When orthorhombic F2 O3 Se1 Zn2 (Pnma) is calculated with r²SCAN, the square root of the a-axis mean-square displacement of Zn at 298 K is 0.084 Å, the r.m.s. amplitude of vibration of zinc parallel to the b axis at 298 K is 0.086 Å, the root mean square atomic displacement (Zn, ∥ c, 298 K) is 0.086 Å, the square root of the a-axis mean-square displacement of Se at 298 K is 0.080 Å, the r.m.s. amplitude of vibration of selenium parallel to the b axis at 298 K is 0.071 Å and the root mean square atomic displacement (Se, ∥ c, 298 K) is 0.080 Å.
We ran r²SCAN on triclinic K4 O4 Pb1 (P-1) and found that its square root of the a-axis mean-square displacement of K at 298 K is 0.137 Å, its r.m.s. amplitude of vibration of potassium parallel to the b axis at 298 K is 0.143 Å, its root mean square atomic displacement (K, ∥ c, 298 K) is 0.146 Å, its square root of the a-axis mean-square displacement of Pb at 298 K is 0.099 Å, its r.m.s. amplitude of vibration of lead parallel to the b axis at 298 K is 0.103 Å and its root mean square atomic displacement (Pb, ∥ c, 298 K) is 0.109 Å.
We ran r²SCAN on monoclinic Ca1 Mg1 O7 Si2 Sr1 (P21) and found that its square root of the a-axis mean-square displacement of O at 298 K is 0.091 Å, its r.m.s. amplitude of vibration of oxygen parallel to the b axis at 298 K is 0.113 Å and its root mean square atomic displacement (O, ∥ c, 298 K) is 0.108 Å.
We ran r²SCAN on rhombohedral Ag1 O6 Sb1 Sr3 (R-3c) and found that its root mean square atomic displacement (O, ∥ c, 298 K) is 0.088 Å and its root-mean-square displacement of oxygen perpendicular to the c axis at 298 K is 0.092 Å.
We ran r²SCAN on triclinic Rb2UO2Cl4·2H2O (P-1) and found that its square root of the a-axis mean-square displacement of Cl at 298 K is 0.240 Å, its r.m.s. amplitude of vibration of chlorine parallel to the b axis at 298 K is 0.218 Å and its root mean square atomic displacement (Cl, ∥ c, 298 K) is 0.180 Å.
We ran r²SCAN on orthorhombic Al5 N3 O3 (Pmm2) and found that its square root of the a-axis mean-square displacement of Al at 298 K is 0.060 Å, its r.m.s. amplitude of vibration of aluminum parallel to the b axis at 298 K is 0.062 Å, its root mean square atomic displacement (Al, ∥ c, 298 K) is 0.064 Å, its square root of the a-axis mean-square displacement of O at 298 K is 0.079 Å, its r.m.s. amplitude of vibration of oxygen parallel to the b axis at 298 K is 0.070 Å and its root mean square atomic displacement (O, ∥ c, 298 K) is 0.076 Å.
We ran r2SCAN+U on rhombohedral Cr1 O8 V3 Zn2 (R-3) and found that its root mean square atomic displacement (Zn, ∥ c, 298 K) is 0.072 Å, its root-mean-square displacement of zinc perpendicular to the c axis at 298 K is 0.072 Å, its root mean square atomic displacement (Cr, ∥ c, 298 K) is 0.057 Å, its root-mean-square displacement of chromium perpendicular to the c axis at 298 K is 0.060 Å, its root mean square atomic displacement (V, ∥ c, 298 K) is 0.063 Å and its root-mean-square displacement of vanadium perpendicular to the c axis at 298 K is 0.062 Å.
When stannite Cu2ZnSiSe4 is calculated with r²SCAN, the root mean square atomic displacement (Cu, ∥ c, 298 K) is 0.126 Å, the root-mean-square displacement of copper perpendicular to the c axis at 298 K is 0.126 Å, the root mean square atomic displacement (Zn, ∥ c, 298 K) is 0.117 Å, the root-mean-square displacement of zinc perpendicular to the c axis at 298 K is 0.112 Å, the root mean square atomic displacement (Si, ∥ c, 298 K) is 0.088 Å and the root-mean-square displacement of silicon perpendicular to the c axis at 298 K is 0.088 Å.